Simulation summary

YBiO4 (C2/c) by r²SCAN => ε(0) 19.1
Ba5Sn3 (I4/mcm), valence-band holes by HSE06 + SOC => thermopower S with 1e+18 carriers/cm³ at 600 K 42 μV/K, thermopower S with 1e+19 carriers/cm³ at 600 K 45 μV/K, thermopower S with 1e+20 carriers/cm³ at 600 K 67 μV/K, thermopower S with 1e+21 carriers/cm³ at 600 K 20 μV/K
TlCu(CO3)(OH) (P63/m) by r2SCAN+rVV10 => rms vibrational amplitude of thallium in the c direction at 298 K 0.158 Å, root-mean-square displacement of thallium perpendicular to the c axis at 298 K 0.133 Å, rms vibrational amplitude of copper in the c direction at 298 K 0.094 Å, root-mean-square displacement of copper perpendicular to the c axis at 298 K 0.120 Å, rms vibrational amplitude of hydrogen in the c direction at 298 K 0.225 Å, root-mean-square displacement of hydrogen perpendicular to the c axis at 298 K 0.185 Å
α-cobalt sulphate by r2SCAN+U => u_rms(Co) along a at 298 K 0.104 Å, rms vibrational amplitude of Co in the b direction at 298 K 0.078 Å, rms vibrational amplitude of cobalt in the c direction at 298 K 0.073 Å, u_rms(S) along a at 298 K 0.080 Å, rms vibrational amplitude of S in the b direction at 298 K 0.067 Å, rms vibrational amplitude of sulfur in the c direction at 298 K 0.075 Å
ZnSnTeO6 (P321) by r²SCAN => first moment of the normalized zinc partial phonon density of states 152 1/cm, first moment of the normalized tin partial phonon density of states 209 1/cm, first moment of the normalized tellurium partial phonon density of states 262 1/cm, first moment of the normalized oxygen partial phonon density of states 476 1/cm
Sr2SnO2S2 (C2/m) by r²SCAN => ε(0) 17.4
Na2UF8 (I4/mmm), negative charge carriers (e⁻) by HSE06 + SOC (remark: The electrons are so heavy that they may hop rather than move in bands, which the calculation assumes) => thermopower S with 1e+18 carriers/cm³ at 900 K -879 μV/K, thermopower S with 1e+19 carriers/cm³ at 900 K -680 μV/K, thermopower S with 1e+20 carriers/cm³ at 900 K -482 μV/K, thermopower S with 1e+21 carriers/cm³ at 900 K -281 μV/K
CaPd(BO3)2 (R-3) by r²SCAN => effective LO phonon energy ħω_LO 64 meV